Computed values

r2SCAN+rVV10//rev-vdW-DF2 run on reaction Ir(MeCp)(chd)* → Ir(MeCp)* + chd* on Ir(211), chd: 1,3-cyclohexadiene (remark: the same calculation in rev-vdW-DF2 missed its lab check; an adsorbate's ring lies on the surface, and has nearly left its metal; DFT didn't follow the whole path; an earlier saddle may be higher) finished: activation barrier from the adsorbed reactant = 0.49 eV
r2SCAN+rVV10//rev-vdW-DF2 run on reaction Ni(tmeda)(C2H5)Cl* → Ni(tmeda)(C2H4)Cl* + H* on Al-terminated NiAl(100), tmeda: tetramethylethylenediamine (remark: the same calculation in rev-vdW-DF2 missed its lab check; a bond is so stretched that an adsorbate may be little more than its pieces; a pose with a barely broken bond is lower; the path may rise further; only an estimate, as no saddle converged) finished: activation barrier from the adsorbed reactant = 0.23 eV
r2SCAN+rVV10//rev-vdW-DF2 run on reaction AlH3(N(CH3)3)* → AlH2(N(CH3)3)* + H* on Al/Rh-terminated RhAl(110) precovered with 15.8 Rh per nm², supercell area of 1.01 nm² (remark: the same calculation in rev-vdW-DF2 missed its lab check on clean surfaces' barriers; an adsorbed state may be short-lived; it may split as it lands) finished: activation barrier from the adsorbed reactant = 0.04 eV
optB88-vdW//rev-vdW-DF2 run on reaction Ru(CH3)Cp(CO)2* → RuCp(CO)2* + CH3* on Ru(0001) precovered with 10.1 O per nm², supercell area of 1.59 nm² (remark: the same calculation in rev-vdW-DF2 missed its lab check on clean surfaces' barriers) finished: activation barrier from the adsorbed reactant = 0.89 eV
r2SCAN+rVV10//rev-vdW-DF2 run on reaction Ti(CH3)2Cp2* → Ti(CH3)2(Cp)* + (Cp)* on Si-terminated C54-TiSi2(111) precovered with 8.8 Si per nm², supercell area of 1.82 nm² (remark: the same calculation in rev-vdW-DF2 missed its lab check on clean surfaces' barriers; a pose with a barely broken bond is lower; an adsorbed state may be short-lived; the search may have missed a lower arrangement of the layer) finished: activation barrier from the adsorbed reactant = 1.26 eV
rev-vdW-DF2 run on CH2CCC* → CH2C* + C2* on Co/Si-terminated CoSi2(110) (remark: this method missed its lab check; the barrier may be too low, as DFT didn't follow the whole path) finished: activation barrier from the adsorbed reactant = 1.68 eV
RPBE//rev-vdW-DF2 run on the reaction Ru(Me-amd)2(CO)2* → Ru(Me-amd)(CO)2* + Me-amd* on Al-terminated RuAl(100) precovered with 4.3 C2H5 per nm², 1.61 nm² cell, Me-amd: N,N'-dimethylacetamidinate (remark: the barrier may be too high, as the path starts above the reactants' lowest state; only an estimate, as no saddle converged; the reactant is unbound in this method, so this means little) finished: activation barrier from the adsorbed reactant = 3.50 eV
optB88-vdW//rev-vdW-DF2 run on the reaction CH3OH* → CH2OH* + H* on Mo(321) precovered with 2.7 CH2CHCH2 per nm², 1.11 nm² cell (remark: the same calculation in rev-vdW-DF2 missed its lab check on clean surfaces' barriers; the layer rearranges into a higher form than its reference, and a lower one may exist) finished: activation barrier from the adsorbed reactant = 0.84 eV, reverse activation barrier from the separately adsorbed products = 1.29 eV, energy of the transition state less that on the clean surface, both relative to the gas = 0.37 eV
optB88-vdW//rev-vdW-DF2 run on reaction Al(N(CH3)2)I2* → AlI2* + N(CH3)2* on Al/Cu-terminated η2-CuAl(001) (axes b < c < a) (remark: the same calculation in rev-vdW-DF2 missed its lab check; the saddle has no imaginary mode on a rigid slab) finished: activation barrier from the adsorbed reactant = 0.90 eV, energy of the transition state relative to the gas-phase reactant = -2.01 eV
optB88-vdW//rev-vdW-DF2 run on the reaction cyclo[CCCHCHCHCH]* → CCHCHCHCHC* on Pt(111) (remark: the same calculation in rev-vdW-DF2 missed its lab check) finished: activation barrier from the adsorbed reactant = 1.41 eV
optB88-vdW//rev-vdW-DF2 run on H transfer from adsorbed COH to the Mo/Si-terminated tetragonal MoSi2(110) surface to give CO* and H* (remark: the same calculation in rev-vdW-DF2 missed its lab check) finished: activation barrier from the adsorbed reactant = 0.96 eV
optB88-vdW//rev-vdW-DF2 run on the reaction CF3C(O)O* → CF3CO* + O* on Rh(100) (remark: the same calculation in rev-vdW-DF2 missed its lab check) finished: activation barrier from the adsorbed reactant = 0.75 eV
RPBE//rev-vdW-DF2 run on the reaction cyclo[CCHCHCHCH]* → CHCHCHCHC* on Si-terminated Mo5Si3(110) finished: activation barrier from the adsorbed reactant = 1.17 eV
rev-vdW-DF2 run on surface reaction HCl(a) → Cl(a) + H(a) over Si-terminated TaSi2(10-12) precovered by Cl at 5.2 per nm², supercell area of 1.53 nm² (remark: this method missed its lab check on clean surfaces' barriers) finished: activation barrier from the adsorbed reactant = 0.32 eV, reverse activation barrier from the separately adsorbed products = 1.48 eV, energy of the transition state less that on the clean surface, both relative to the gas = 0.12 eV
RPBE//rev-vdW-DF2 run on surface reaction SiBr3(ads) → SiBr2(ads) + Br(ads) on ScSi(010) with mixed Sc/Si termination (c < a < b) (remark: further bonds break past the saddle) finished: activation barrier from the adsorbed reactant = 0.03 eV
RPBE//rev-vdW-DF2 run on elementary step CNH* → CN* + H* on the Al/Cu-terminated θ-CuAl2(101) surface (remark: a much lower path may exist) finished: activation barrier from the adsorbed reactant = 0.92 eV